Simulation summary

According to r2SCAN+rVV10 with HSE06 band edges, GeS monolayer on an In(101) electrode (remark: this method failed a lab check: a barrier's change between two contacts, against spectra) has an n-SBH of 0.852 eV and a p-SBH of 1.55 eV.
According to r2SCAN+rVV10 with HSE06 band edges, hexagonal C(0001) on a cubic SnF3(100) substrate (remark: this method failed a lab check: a barrier's change between two metals on one substrate) has an n-SBH of 0.404 eV and a p-SBH of 3.57 eV.
At the r2SCAN with HSE06 band edges level, the NbN/AlP(110) metal-semiconductor junction (remark: this method failed a lab check: a barrier's change between two contacts on one III–V crystal; this method failed a lab check: a barrier's change between two nitrides or other such compounds on Si or Ge) shows an n-SBH of 0.550 eV and a p-SBH of 1.71 eV.
At the r2SCAN+rVV10 with HSE06 band edges level, orthorhombic PtSi(100) on a cubic BeS(111)A substrate, fit 2 (remark: this method failed a lab check: a barrier's change between two metals on one substrate) shows an n-SBH of 1.82 eV and a p-SBH of 2.26 eV.
According to r2SCAN+rVV10 with HSE06 band edges, hexagonal WN(0001) on an orthorhombic PdF4(100) substrate (remark: this method failed a lab check: a barrier's change between two metals on one substrate) has an n-SBH of 1.47 eV and a p-SBH of 1.48 eV.
At the r2SCAN+rVV10 with HSE06 band edges level, B1 NdTe(100) on a rhombohedral NaTmS2(10-14) substrate (remark: this method failed a lab check: a barrier's change between two metals on one substrate; 4f levels left out) shows an n-SBH of 0.420 eV and a p-SBH of 2.75 eV.
At the r2SCAN+rVV10 with HSE06 band edges level, Cu3Au-type HfIr3(110) on a trirutile-type Bi2MgO6(110) substrate (remark: this method failed a lab check: a barrier's change between two metals on one substrate) shows an n-SBH of -1.22 eV and a p-SBH of 2.29 eV.
According to r2SCAN+rVV10 with HSE06 band edges, tetragonal Zr2Ni(101) on a trigonal PtS2(0001) substrate (remark: this method failed a lab check: a barrier's change between two metals on one substrate) has an n-SBH of 0.992 eV and a p-SBH of 0.208 eV.